DFT results

Calculations on the (110) facet of tetragonal SnHg<sub>2</sub>Th in P4/mmm with r²SCAN yield a surface energy of 0.9 J/m2.

Calculations on cubic VCsN<sub>2</sub> in Fd-3m with HSE yield a computed least direct gap of 1.28 eV and a computed band gap with spin-orbit coupling of 1.25 eV.